First-principles data

Crystal, Space group, Method, Result
Cd5OTe4, I-4m2, GGA-PBEsol, incompressibility 49 GPa
CaSnWO6, P312, MACE-MPA-0 (machine-learned potential), elastic tensor component C44 38.45 GPa; VRH Poisson's ratio 0.294; polycrystalline longitudinal sound velocity 5.333 km/s; aggregate shear-wave velocity V_S 2.879 km/s; Θ_D (elastic) 396.7 K